First-principles data

gaseous SeF2, name: selenium difluoride by ωB97X-D3(BJ) => Se(center)–F(ligand) distance 1.732 Å, angle subtended at Se by two F atoms 96 °